Simulation summary

Compound & Space group & Functional & Remark & Result \\
\hline
Ti2Ta2C3 & C2/m & DFT-r2SCAN & metallic, and in good metals electrons carry most of the heat & Pugh ratio (K/G) 1.65; speed of sound (longitudinal) 6.57 km s⁻¹; S-wave velocity V$_S$ 3.81 km s⁻¹; mean sound velocity v$_m$ 4.23 km s⁻¹; Debye characteristic temperature 551 K; minimum lattice contribution to the thermal conductivity 1.5 W/m·K \\
Ti2NbTe6 & C2/m & r2SCAN+rVV10 & metallic, and in good metals electrons carry most of the heat & Pugh ratio (K/G) 1.80; speed of sound (longitudinal) 2.89 km s⁻¹; S-wave velocity V$_S$ 1.64 km s⁻¹; mean sound velocity v$_m$ 1.82 km s⁻¹; Debye characteristic temperature 178 K; minimum lattice contribution to the thermal conductivity 0.37 W/m·K \\
NaNi$_2$RuO$_6$ & #146 & r2SCAN+U & - & electron eff. mass (ab plane) 3.9 m₀; electron effective mass along [001] 5.9 m₀ \\
LaHfNbN3 & P21/m & DFT-r2SCAN & - & bulk elastic modulus 221 GPa \\
Ba2VO3(PO4) & Cm & DFT-HSE06 & - & calculated minimum direct band gap 4.97 eV; calculated energy gap including spin-orbit interaction 4.93 eV \\
SrLaO$_2$I & #63 & r2SCAN+rVV10 & - & Pugh ratio (K/G) 1.91; speed of sound (longitudinal) 3.57 km s⁻¹; S-wave velocity V$_S$ 1.98 km s⁻¹; mean sound velocity v$_m$ 2.21 km s⁻¹; Debye characteristic temperature 228 K; minimum lattice contribution to the thermal conductivity 0.50 W/m·K \\
Ag6Au & R-3m & DFT-r2SCAN & - & orbital-resolved DOS at E$_F$ for Ag 4d (eV⁻¹ per Ag atom) 0.036; orbital-resolved DOS at E$_F$ for Au 5d (eV⁻¹ per Au atom) 0.058 \\
Cu$_5$AsSe$_6$ & #12 & DFT-r2SCAN & - & formation enthalpy -0.1 eV/atom \\